Simulation summary

Q: What does AFQMC on cohesion (with the RPA's size correction) give for CaPbSe2 (P4/mmm)?
A: The cohesive energy by AFQMC is 4.04 eV per atom and the share of the cohesive energy that comes from correlation is 39.4 %.

Q: What does HSE06 give for CsK2Ag3As2 (R-3m)?
A: The calculated least direct gap is 1.65 eV.